The (100) surface of SrAuIn in Pnma (7.7 Å film) was studied in r2SCAN+SOC, where its work function equals 3.7 eV.
Within r2SCAN+D3(BJ), a sheet of Sb6S2Se2Te5 in C2/m (1 layer) is found to have a cleavage energy of 0.3 J/m².
Si6VW2 in C222, #21 was studied in GGA-PBEsol, where its bulk modulus equals 219 GPa.
A (11-20) slab of As3In5NSb in R3m, #160 (8.4 Å film) was studied in GGA-PBEsol, where its electron affinity equals 4.4 eV.
ordered Si0.5Ge2.5C2 in Cm, #8 was studied in r²SCAN, where its density equals 5.504 g/cm³, its mean distance to the nearest neighbour equals 2.004 Å, its lattice constant a equals 17.72 Å, its lattice constant b equals 3.283 Å, its lattice constant c equals 4.725 Å and its β of the conventional cell equals 105.3 °.
Within optB88-vdW, a neutral Sn-on-Rh antisite (site 2 of 3) in Sr2Rh4Sn3Bi in P-4m2 (30-atom cell, from the pure elements) (remark: doubtful: it includes the strain energy of another functional's geometry) is found to have a defect formation energy of 1.5 eV.
Within HSE, substitutional lithium on the silver site in delafossite silver gallate in R-3m, #166 (1 in 7) (remark: doubtful: it includes the strain energy of another functional's geometry) is found to have a substitution energy of -2.1 eV.
As2S6Sn3 in P-3, #147 was studied in HSE, where its calculated smallest direct gap equals 1.357 eV.
Within HSE, substitutional indium on the lead site in PbSe2Sr in P4/mmm, #123 (1 in 8) (remark: doubtful) is found to have a net spin moment of the cell of 0.500 μB and a largest spin moment on one atom of 0.141 μB.
The (11-20) surface of BaSrPt2Ga2 in P-3m1 (4.4 Å film) was studied in HSE, where its work function equals 2.7 eV.
Te substituting for I (site 2 of 4) in MoI3 in Pmmn (1 in 24) was studied in r2SCAN+rVV10 (remark: doubtful: the cell may not be fully relaxed), where its largest spin moment on one atom equals 2.267 μB.
Substitutional bismuth on the rhenium site (next to 4 S and 2 Se) in MoReS3Se in Pmm2, #25 (1 in 4) was studied in MACE-MPA-0 (machine-learned potential) (remark: doubtful: it includes the strain energy of another functional's geometry), where its substitution energy equals 4.0 eV.
Within r²SCAN, substitutional aluminum on the carbon site in 3R beta-CCuNS in R3m, #160 (1 in 13) is found to have a net spin moment of the cell of 1 μB and a largest spin moment on one atom of 0.466 μB.
Within r²SCAN, Ge2SSe7SiSn in P1, #1 is found to have a shear modulus (Hill average) of 12.65 GPa, a Young's modulus (Hill average) of 31.19 GPa, an energy of mixing from SnGe2SiSe8 and SnGe2SiS8 in the P2 structure of -2.183 meV/atom, a Poisson's ratio (Hill average) of 0.233, a longitudinal speed of sound in a polycrystal of 2.917 km/s and a transverse speed of sound in a polycrystal of 1.720 km/s.
Within r²SCAN, LaCo2 in P6/mmm is found to have a density of states within about 0.4 eV of the Fermi level of 0.707 states/eV per atom, a spin polarisation near the Fermi level of -22.16 % and a largest spin moment on one atom of 1.626 μB.
Within BEEF-vdW, substitutional sulfur on the selenium site in Lu2MnSe4 spinel (12.5% S) is found to have a net spin moment of the cell of 10 μB and a largest spin moment on one atom of 4.280 μB.